Simulation summary

Tl3Mn2Br2Cl5 (I4/mmm) was studied in r²SCAN+U+rVV10, where its hole eff. mass (ab plane) equals 9.5 m_e and its effective mass of holes in the c direction equals 5.2 m_e.
Within r²SCAN+U, Cu2Mn3O8 (C2/m) is found to have a b-axis hole mass m_h,b of 6.0 m_e, an effective hole mass m_h along the reciprocal axis a* of 7.0 m_e and an effective mass of holes in the c direction of 34 m_e.
Within r²SCAN+rVV10, Cs2B12Br12 (R-3) is found to have a hole eff. mass (ab plane) of 2.7 m_e and an effective mass of holes in the c direction of 1.6 m_e.
Within r2SCAN meta-GGA, alpha-AgF2 (Pbca) is found to have a b-axis hole mass m_h,b of 2.2 m_e, an a-axis hole effective mass of 2.2 m_e and an effective mass of holes in the c direction of 3.0 m_e.